Simulation summary

| Formula | Symmetry | Theory | Energy separation between the VBM and the split-off band [eV] | Valence-band spin-splitting energy [meV] | Valence-band spin-splitting constant [eV Å] | Conduction-band spin splitting [meV] | Spin-splitting coefficient αCB [eV Å] |
|---|---|---|---|---|---|---|---|
| rock-salt SrO | Fm-3m | r²SCAN + SOC | 0.060 | 0.00 | 0.00 | 0.00 | 0.00 |